According to r²SCAN on r²SCAN+rVV10 geometries, reacted (3-aminopropyl)triethoxysilane (turned into C9H24NO3Si (with H from the slab, with no bond to the surface)) on Ru(0001), with a full layer of H in fcc hollows (coverage 0.63 per nm²) (remark: other products may be lower) has a post-adsorption work function φ of 3.49 eV.
At the r²SCAN on r²SCAN+rVV10 geometries level, reacted COS (split into CO (on Cu) and S (on Cu)) on bare Cu(111) (coverage 1.14 per nm²) (remark: other products may be lower) shows a post-adsorption work function φ of 5.26 eV.
At the r²SCAN on r²SCAN+rVV10 geometries level, intact adsorbed EtOH on Ir(111), with a quarter layer of O in fcc hollows (2×2) (coverage 0.98 per nm²) shows a post-adsorption work function φ of 4.79 eV.
At the r²SCAN on r²SCAN+rVV10 geometries level, intact adsorbed CH2 on bare RuAl(110) (coverage 1.00 per nm²) shows a post-adsorption work function φ of 4.62 eV.
According to r²SCAN on r²SCAN+rVV10 geometries, the adsorbed product of the step W(CO)6 → W(CO)5* + CO* on pristine molybdenum (110) substrate (at a coverage of 0.89/nm²) (remark: the product may have lower forms) has a post-adsorption work function φ of 5.11 eV.
At the r²SCAN on r²SCAN+rVV10 geometries level, intact adsorbed HCHO on clean CoSi₂(111) with the surface stacking sequence Si/Co/Si (at a coverage of 0.91/nm²) shows a post-adsorption work function φ of 4.89 eV.
According to r²SCAN on r²SCAN+rVV10 geometries, intact adsorbed SiMe3(NMe2) on pristine rhodium (111) substrate (at a coverage of 1.01/nm²) has a post-adsorption work function φ of 3.65 eV.
According to r²SCAN on r²SCAN+rVV10 geometries, reacted O3 (split into 3 × O (on W)) on pristine tungsten (110) substrate (at a coverage of 0.88/nm²) (remark: other products may be lower) has a post-adsorption work function φ of 4.95 eV.
According to r²SCAN on r²SCAN+rVV10 geometries, the adsorbed product of the step MoF6 → MoF5* + F* on pristine aluminum (111) substrate (at a coverage of 0.91/nm²) (remark: the product may have lower forms) has a post-adsorption work function φ of 5.14 eV.
At the r²SCAN on r²SCAN+rVV10 geometries level, intact adsorbed MeOH on bare TiN(100) (coverage 0.86 per nm²) shows a post-adsorption work function φ of 2.29 eV.
At the r²SCAN on r²SCAN+rVV10 geometries level, intact adsorbed HfCl4 on distorted cubic TaN(100) without adsorbates (at a coverage of 0.65/nm²) (remark: the thin slab distorts; the surface is metastable, as it has a lower form) shows a post-adsorption work function φ of 3.55 eV.
At the r²SCAN on r²SCAN+rVV10 geometries level, intact adsorbed BuSH on bare NiAl(110) surface (at a coverage of 1.08/nm²) shows a post-adsorption work function φ of 3.82 eV.
According to r²SCAN on r²SCAN+rVV10 geometries, reacted HCl (split into Cl (on Si) and H (on Si)) on pristine (010) facet of Pnma NiSi (smallest lattice constant b) (at a coverage of 0.89/nm²) (remark: the thin slab distorts; the surface is metastable, as it has a lower form; other products may be lower) has a post-adsorption work function φ of 4.94 eV.
According to r²SCAN on r²SCAN+rVV10 geometries, reacted N2O (split into N2 (on Co) and O (on Co)) on pristine cobalt (0001) substrate (at a coverage of 1.19/nm²) (remark: other products may be lower) has a post-adsorption work function φ of 5.15 eV.
According to r²SCAN on r²SCAN+rVV10 geometries, intact adsorbed AlMe3 on pristine (001) facet of C54-type TiSi₂ (at a coverage of 0.64/nm²) (remark: the thin slab distorts; the surface is metastable, as it has a lower form; a bond of the surface opens) has a post-adsorption work function φ of 3.60 eV.